a 4-atom Nb cluster on graphene, lowest flat-lying form by r²SCAN+rVV10 → shortest Nb-Nb distance within the cluster 2.42 Å, shortest distance to a surface C atom 2.26 Å, net Bader charge on the cluster 1.71 e, net Hirshfeld spin moment on the cluster 2.8 μB, adhesion energy against the free cluster frozen in this shape (positive if bound) 3.19 eV